Simulation summary

1. single Cl-for-Pt substitution 4.0 Å under the terminating Si plane of PtSi(011), axes b < a < c, Cl relaxes off the site: rev-vdW-DF2 (remark: this method missed its lab check on pure metals; metastable, as a structure with a displaced host atom lies lower) energy to replace one platinum atom with chlorine, referred to gaseous HCl less half a molecule of H2 and to solid platinum 4.42 eV
2. Pt2Si (platinum silicide) [I4/mmm, tetragonal], random distribution of platinum vacancies, 6.1 per 100 lattice sites, or 9% of the Pt sites: PBEsol (remark: even the perfect host changes shape in PBEsol, so it may not keep this structure) typical d_NN(Si–Si) 3.81 Å, typical separation of Si from its nearest Pt neighbour 2.40 Å, typical d_NN(Pt–Pt) 2.79 Å